{"formula": "magnesium hexafluorozirconate", "sg": "Fm-3m", "xc": "r2SCAN0", "atomic volume [Å³ per atom]": 15.6}